B2 FeCo [Pm-3m] | MEAM (force field) | enthalpy of mixing ΔH_mix with respect to pure Im-3m iron and Im-3m cobalt -68.51 meV per atom
D03 Fe3Co [Fm-3m] | MACE-MPA-0 (machine-learned potential) | enthalpy of mixing ΔH_mix with respect to pure Im-3m iron and Im-3m cobalt -45.88 meV per atom